First-principles data

The (10-10) face of trigonal Ga2Mn2Ge (space group P-3m1) (7.1 Å thin film) was studied in HSE06 (remark: doubtful), where its work function equals 4.3 eV.
The (0 1 0) face of monoclinic Ag3O4 (space group P21/c) (9.2 Å thin film) was studied in LDA, where its work function equals 6.5 eV.